Calculated properties

In4AlGaN4Sb2 [P1]; rev-vdW-DF2; density of electronic states g(E) within roughly 0.4 eV on either side of the Fermi level: 0.222 states/eV per atom
HfTi3Ga4Sb4 [I4mm]; OFR2; density of electronic states g(E) within roughly 0.4 eV on either side of the Fermi level: 0.770 states/eV per atom; mixing energy relative to TiGaSb and HfGaSb in the P4/nmm structure: 7.342 meV atom⁻¹